First-principles data

Calculations on Mg on Ga's site next to Si on As's site in zinc-blende GaAs in F-43m (charge 0, atom: Mg with 3 As at 2.53 to 2.54 Å and 1 Si at 2.76 Å, part of the defect) with r2SCAN yield a Mg Bader charge q (ground state) of 1.50 e. Calculations on the aqueous cleavage of the Ga-N bond of [Ga(OH)3-NH2]⁻ (a cluster model of GaN in an alkali) by F⁻ (3 further explicit waters, etchant at 1 mol/L, a path on which the metal first binds the new group) with ωB97M-V/SMD//B3LYP-D4 (remark: this method missed its lab check; continuum solvation is poor at so high a charge; includes the metal's uptake of water; the metal may hold too few waters) yield an electronic energy of the Ga–F bond-forming first transition state with respect to the separated reactants of -45.1 kJ mol⁻¹. With harmonic transition-state theory on rev-vdW-DF2, we obtain for the reaction Ru(chd)(CO)3* → Ru(CO)3* + chd* on Ru(10-15) precovered with 11.8 H per nm² (1.69 nm² cell, chd: 1,3-cyclohexadiene) (remark: this method missed its lab check on clean surfaces' barriers; DFT didn't follow the whole path; may be too fast, as any rise to the separated fragments isn't counted) a log₁₀ of the reaction probability per gas-surface collision at 300 °C, without blocking by the layer of 0.0. With DD-r²SCAN, we obtain for a v_Ge center in quartz-type GeO2 (net spin 0 μB at charge 0 and 1 μB at charge -1, in a metastable form at charge 0) (remark: a lower electronic state was found; it has rearranged away from the named sites; one charge is never the lowest (negative U); one vibration describes it poorly; such values missed their lab check) a HR factor, q = 0, starting at the q = -1 geometry of 110, an energy of the effective phonon mode at charge 0, 1D configuration coordinate for the 0/-1 transition of 40 meV and an energy of the effective phonon mode at charge -1, 1D configuration coordinate for the 0/-1 transition of 53 meV. Calculations on a-InGaZnO (In:Ga:Zn = 1:3:6) with one O atom replaced by F (at an O site originally bonded to Ga at 1.93 Å, Zn at 1.96 Å, Zn at 1.99 Å, Zn at 2.05 Å) with HSE06 (relaxed in HSE06) (remark: a learned potential made the glass; not checked against measurements; one site in one model; includes a lasting rearrangement of the glass) yield a reaction energy for filling the oxygen vacancy with ½F2 (charge state 0 → +1, Fermi level at the CBM, negative if favorable) of -4.81 eV and a reaction energy for filling the oxygen vacancy with ½F2 (charge state +2 → +1, Fermi level at the CBM, negative if favorable) of -4.66 eV. Calculations on an In dangling bond (backed by two P and one O) near the interface of HfO2 on In-terminated InP(001) (1.0 Å into the InP from interface 2, the lower cation-terminated (001) face of InP against HfO2) with HSE06 (remark: one site in one model; one charge is only metastable; the carrier is trapped on other atoms nearby; this method failed its lab check on Si and SiC) yield a +1/0 trap level above the InP valence band edge of 1.88 eV, a +1/-1 trap level above the InP valence band edge of 1.80 eV and a 0/-1 trap level above the InP valence band edge of 1.71 eV. With ωB97X-D3(BJ), we obtain for the gas-phase protolysis AlH2Cl + H2 → AlH3 + HCl a S(products) − S(reactants) at 298 K and 1 bar of 10.5 J/(mol K) and a zero-point vibrational energy contribution to the heat of reaction of 1.9 kJ mol⁻¹. Calculations on F_C-Ge_Si in 4H-SiC (in its lowest form at each charge) with HSE06 (remark: not checked against measurements) yield a lowest principal value of the elastic dipole tensor for q = +3, E_F = E_VBM (positive = expansive) of 0.7 eV, an intermediate principal value of the force dipole tensor (elastic dipole, positive for dilation of the crystal) in the +3 charge state, E_F at the valence band top of 14.7 eV and a P_max(q = +3, E_F = E_VBM), largest eigenvalue of the elastic dipole tensor (positive = expansion) of 16.8 eV. With HISS, we obtain for self-trapped holes (a peroxide at charge +2) in amorphous InGaZnO4 (cooled at 270 K/ps) (on atoms within a few Å of an O site at the top of the valence band, originally bonded to Zn at 1.94 Å, Zn at 1.99 Å, Zn at 2.00 Å, In at 2.22 Å, Fermi level at the conduction band minimum, against the perfect film) (remark: a learned potential made the glass; not checked against measurements, and a related check on crystals missed; a single hole may be bound too weakly; one site in one model; includes a lasting rearrangement of the glass) an E^f (q = +1) of 1.91 eV. Calculations on a K_i center in tetragonal PbTiO3 in P4mm with HSE06 yield a d_min(K–O), q = +1 of 2.41 Å and a d_min(K–O), q = 0 of 2.42 Å. Calculations on interstitial hydrogen near the interface between SiO2 and Si(111) (3.4 Å into the amorphous SiO2 from interface 1, bonded to 1 O at charge +1, bonded to 1 Si at charge -1) with HISS (remark: one site in one model; includes a wider rearrangement of the stack; its rebonding leaves an atom further out short of a bond; the same calculation in HSE06 missed its lab check) yield a Fermi energy relative to the Si VBM at which charge states +1 and -1 are equally stable of 1.41 eV. Calculations on a F_i center in cubic Nb in Im-3m (most stable site, F next to 6 Nb, F taken from F2 gas) with r²SCAN+rVV10 on rescaled r²SCAN geometries (remark: not checked against measurements) yield a heat of solution without zero-point correction of -2.41 eV and an E_sol incl. r2SCAN ZPE of -2.38 eV. With r²SCAN on r²SCAN+rVV10 geometries, we obtain for a freestanding (111)-oriented monoclinic ZrO2 (P21/c) thin film with a thickness of 6 cation layers (bare, doped with 1 Ge for Zr per 49 Å² cell, dopants in the second cation layer) (remark: the same calculation in r2SCAN+rVV10 missed its lab check) an E_seg of Ge from mid-film, negative = favorable of -0.379 eV per Ge. Calculations on the reaction TiCp2* + H* → Ti(Cp)* + CpH* on Si-terminated C49-TiSi2(021) (axes a < c < b) with harmonic transition-state theory on RPBE//rev-vdW-DF2 (remark: the surface itself rearranges; the saddle is only one stage's, and another may be higher; DFT didn't follow the whole path) yield a base-10 logarithm of the per-site forward rate constant in s⁻¹ at 200 °C and unit coverages of 2.7, a base-10 logarithm of the per-site forward rate constant in s⁻¹ at 300 °C and unit coverages of 4.4 and a base-10 logarithm of the per-site forward rate constant in s⁻¹ at 400 °C and unit coverages of 5.7. Calculations on B on Si's site next to N on O's site in Si2N2O in Cmc21 (charge -1, spin 1/2, about C1 symmetry, nucleus: Si with 1 O at 1.63 Å and 3 N at 1.70 to 1.75 Å, 3.93 Å from the atom with the most spin) with PBEsol on HSE06 geometries yield a Voronoi spin population of the atom of 0.006 electrons. Calculations on an O atom (bonded to 1 In and 2 Ga at 1.86 to 2.24 Å) in amorphous In-Ga-Zn oxide (In:Ga:Zn = 1:3:2) (defect-free, quenched sample 8) with r2SCAN (remark: such values missed their lab check; a learned potential made the glass) yield a ¹⁷O C_Q of 3.68 MHz and a η (EFG) of 0.67. With PBEsol ΔSCF on r²SCAN+rVV10 geometries, we obtain for a Cl atom (bonded to Zr of the surface) of reacted MoO2Cl2 (split into ClMoO2 (on O and Zr) and Cl (on Zr)) on pristine (001) facet of m-ZrO2 (coverage 0.93 per nm²) (remark: not checked against measurements; the surface is metastable, as it has a lower form; other products may be lower) a Cl 2p3/2 core-electron binding energy shift (ΔCEBE) relative to Cl bound to Mo in an isolated MoO2Cl2 molecule of -3.27 eV. With ωB97M-V//ωB97X-D3(BJ), we obtain for the gas-phase dissociative ionization e⁻ + Te(NHMe)(NEtMe) → Te(NHMe) + NEtMe⁺ (rearranged) + 2 e⁻ (remark: not checked against measurements) a thermochemical threshold at 0 K of 6.94 eV. Calculations on the reaction Ir(C2H4)2(Cp)* → Ir(C2H4)(Cp)* + C2H4* on Ir(211) precovered with 4.4 CO per nm² (1.82 nm² cell) with harmonic transition-state theory on optB88-vdW//rev-vdW-DF2 (remark: the same calculation in rev-vdW-DF2 missed its lab check on clean surfaces' barriers; the barrier may be far too high, as the path may not begin at the reactant's lowest pose; any barrier to entering the layer is left out) yield a log₁₀ of the reaction probability per gas-surface collision at 300 °C, without blocking by the layer of 0.0. Calculations on gaseous Rh(acac)(CO) (name: (acetylacetonato)(carbonyl)rhodium) with G0W0@ωB97X-D3(BJ)//ωB97X-D3(BJ) (remark: not checked against measurements) yield a binding energy of occupied level 19, counted from the highest, with levels of like energy grouped of 18.7 eV, a binding energy of occupied level 20, counted from the highest, with levels of like energy grouped of 19.5 eV, a binding energy of occupied level 21, counted from the highest, with levels of like energy grouped of 22.7 eV, a binding energy of occupied level 22, counted from the highest, with levels of like energy grouped of 24.1 eV, a binding energy of occupied level 23, counted from the highest, with levels of like energy grouped of 24.8 eV and a binding energy of occupied level 24, counted from the highest, with levels of like energy grouped of 31.7 eV. With PBEsol on r²SCAN geometries, we obtain for Be at an Ta site in a-TaC (mean over sites) (remark: not checked against measurements; a learned potential made the glass; some hops don't start from their lowest state; some hops differ from the host atom's; only 1 site gave a value; sites were chosen for an easy hop of the host's atom) a solute–vacancy binding energy for an adjacent Ta vacancy (positive = attraction) of -1.00 eV and an activation energy offset from tantalum self-diffusion by vacancy hopping (migration energy difference minus vacancy binding energy) of -0.36 eV. Calculations on a Hf atom (bonded to 5 O at 1.96 to 2.32 Å and 1 N at 2.31 Å; bonded to the added N; 0.5 Å into the amorphous HfO2 from the interface) at an O vacancy with added N (charge +2; spin moment 1 μB; 0.6 Å into the amorphous HfO2 from the interface) in a stack of HfO2 on InGaZn4O7 (both amorphous) with PBEsol ΔSCF on HSE06 geometries (remark: atoms' shifts narrowly missed their lab check; one small model of the interface; includes a wider rearrangement of the stack; the frozen core made Hf's shifts 21% too large in test molecules) yield a Hf 4f initial-state shift with respect to the average binding energy in the interior of the amorphous HfO2 without the defect of -0.11 eV and a total minus initial-state Hf 4f BE shift, both measured from the mean line inside the amorphous HfO2 with the defect absent of -0.03 eV. Calculations on the reaction Si* + WCl6(g) → [1 W in Si's place, with 2 Cl adsorbed]* + SiCl4(g) at a top Si atom (originally bonded to 4 O) on a-SiO2 with 1.4 free OH/nm² (1.45 nm² cell) with ωB97M-V//r²SCAN+rVV10 (remark: not checked against measurements; a state may be metastable; another Si also takes a fifth neighbour, which the equation doesn't show; one patch of a glass that a learned potential made; the site is in a strained three-membered ring; the surface is metastable, as it has a lower form) yield a reaction energy for the conversion step of -1.67 eV. With ωB97M-V//ωB97X-D3(BJ), we obtain for gas-phase abstraction from RuF5 by CH3 to form RuF4 and CH3F (remark: this method missed its lab check on transition metals' reaction enthalpies) a reaction enthalpy ΔH_r (298 K) of -229.3 kJ mol⁻¹, a ΔG_rxn (100 °C, 1 bar) of -232.7 kJ mol⁻¹, a ΔG_rxn (200 °C, 1 bar) of -232.8 kJ mol⁻¹, a ΔG_rxn (300 °C, 1 bar) of -232.6 kJ mol⁻¹ and a ΔG_rxn (400 °C, 1 bar) of -232.1 kJ mol⁻¹. Calculations on a recoiling Ga atom in GaSb in F-43m (bonded to 4 Sb, 144-atom cell at 0 K, kicked along [-1 -0.72 0.65], 11° from pointing at a bonded neighbour, on a line that passes 0.5 Å from the Sb atom 2.6 Å ahead, one trajectory after a recoil of 15.7 eV) with r²SCAN molecular dynamics (remark: the pseudopotentials are a few % off in the closest collision) yield an instantaneous KE of the primary recoil (t = 57.52 fs) of 0.93 eV, an instantaneous KE of the primary recoil (t = 88.48 fs) of 0.93 eV, an instantaneous KE of the primary recoil (t = 134.47 fs) of 0.54 eV, an instantaneous KE of the primary recoil (t = 194.47 fs) of 0.80 eV, an instantaneous KE of the primary recoil (t = 292.17 fs) of 1.12 eV and an instantaneous KE of the primary recoil (t = 435.47 fs) of 1.13 eV. With LAK on r²SCAN geometries, we obtain for an O atom (neighbours In at 2.06 Å (which has 6 O), In at 2.13 Å (5 O), Zn at 2.14 Å (5 O), In at 2.37 Å (4 O); 3.51 Å from the defect) at an O vacancy holding one H (charge -1; as H on metal; the missing O was bonded to 2 In, 1 Ga and 1 Zn; nearest metals Ga at 1.6 Å, In at 2.1 Å, In at 2.2 Å, Zn at 2.9 Å and Zn at 3.0 Å) in amorphous In-Ga-Zn oxide (In:Ga:Zn = 3:2:1) (remark: such values missed their lab check; a learned potential made the glass; it may ionize in a larger cell; metals trap two of the electrons, and in HSE06 such forms are almost never as stable as charge +1) a ¹⁷O C_Q of -2.77 MHz and a η (EFG) of 0.31. Calculations on a C atom (in CH3O; bonded to 3 H and O) of the adsorbed product of the step MeOH → OMe* + H* (MeOH dissociates at a bond to H) on clean TiN(100) (coverage 0.86 per nm²) with RPBE ΔSCF on r²SCAN+rVV10 geometries (remark: not checked against measurements; the program warned about the relaxation's electronic state; the product may have lower forms; the hole is probably overscreened in this small cell) yield a core-level C 1s binding-energy shift (relative to C bonded to 3 H and O in gaseous MeOH, after adding the adsorbate-free surface's work function) of -3.06 eV. With r²SCAN with HSE06 band edges, we obtain for a C_La center in rhombohedral LaAlO3 in R-3c (with the pure elements as reservoirs) (remark: not checked against measurements) a defect formation enthalpy with the Fermi energy at midgap of 10.92 eV and a most stable charge state with the Fermi level at midgap of 1 e. Calculations on a surface Hf atom (bonded to 6 O, and to Cl of the adsorbate; 1.3 Å below the adsorbate-free surface's top heavy atom; one of 3 alike) beside the adsorbed product of the step SiCl4 → SiCl3* + Cl* on pristine (-111) facet of m-HfO2 (coverage 0.76 per nm²) with PBEsol ΔSCF on r²SCAN+rVV10 geometries (remark: its lab check passed, but had no case like this; its calibration, in a metal, may not carry over; the product may have lower forms; less sure for a transition metal in a compound) yield a Hf 4f7/2 core ionization energy (relative to the vacuum level of the surface with no adsorbate, calibrated using one experimental peak) of 21.31 eV. Calculations on N_O-H_i in beta-Ga2O3 (on the O site with 3 Ga neighbours at a mean 1.91 Å, net spin 1 μB at charge +3 and 0 μB at charge +2, in a metastable form at charge +2) with r2SCAN (remark: the pair isn't bound at some charges) yield a ΔQ in the one-dimensional configuration coordinate diagram (+3/+2) of 3.87 amu^½ Å and a maximum displacement of any atom between the q = +3 and q = +2 geometries of 0.39 Å. Calculations on gaseous AsCl2(hmds) (name: (bis(trimethylsilyl)amino)dichloroarsine) with r²SCAN-D4//ωB97X-D3(BJ) (remark: not checked against measurements) yield a vertical ionization potential of 8.65 eV, an adiabatic ionisation energy of 8.26 eV, an AEA of 1.73 eV and an anion vertical electron detachment energy (VEDE) of 3.35 eV. Calculations on a gain peak (mostly the Si-H stretch of SiH2 bonded to Cl and Ge; the lower in wavenumber of 2 such) in the infrared difference spectrum (after less before, reacting groups only, field normal to the surface, 20 cm-1 line width) of the step SiH3Cl(g) → SiH2Cl* + H* (at the two atoms of one dimer (bare Si and bare Ge)) on Si(001)-2×1 surface without adsorbates (2.4 nm² cell) with r²SCAN+rVV10 (remark: not checked against measurements; the product may have lower forms) yield a ΔI_IR gained per cell (equal-height single line) of 3.0 km/mol.